Al2Sr3As4 [C2/c, no. 15]
functional: r2SCAN+rVV10
energy above hull (E_hull): 0.0 meV atom⁻¹
E_coh per atom: 4.01 eV per atom
volumetric mass density: 4.27 g/cc
observed: density = 4.259 g/cm³ (monoclinic, 200 K, from X-ray cell)